DFT results

r2SCAN meta-GGA gives CaY5 [P4/mmm, tetragonal] a computed band gap of 0.00 eV.

r2SCAN meta-GGA gives BiInSnO6 [P4_2nm, tetragonal] an electron density of states mass of 0.17 m_e, an effective density of conduction states at 300 K of 1.7e+18 per cm³, a distance to the next conduction band of 2.12 eV, a hole mass of 1.8 m_e, a hole density of states mass of 1.7 m_e and an effective density of valence states at 300 K of 5.4e+19 per cm³.